HSE06 predicts that Ga on P's site in zinc-blende InP (F-43m) (charge +3, spin 1/2, about Cs symmetry, nucleus: In with 4 P at 2.54 to 2.59 Å, 5.72 Å from the atom with the most spin, mean of 2 alike) (remark: this charge is never the stable one; the isotropic part lacks core polarization) has a principal ¹¹⁵In hyperfine coupling constant of smallest magnitude of 39.5 MHz, an A(¹¹⁵In) principal value (second largest in magnitude) of 40.7 MHz and a ¹¹⁵In hyperfine A-tensor eigenvalue with the largest absolute value of 70.3 MHz.

LAK on r²SCAN geometries predicts that a Zn atom (bonded to 4 O; 2.67 Å from the defect) at interstitial H (charge -1; as a hydroxyl; nearest metals Ga at 2.5 Å, Zn at 2.6 Å, Ga at 2.7 Å, Zn at 2.7 Å and Zn at 2.7 Å) in amorphous Ga-Zn mixed oxide with a molar Ga-to-Zn ratio of 1:2 (remark: such values missed their lab check; a learned potential made the glass; metals trap two of the electrons, and in HSE06 such forms are almost never as stable as charge +1) has a ⁶⁷Zn quadrupole coupling C_Q (eQV_zz/h) of 26.6 MHz.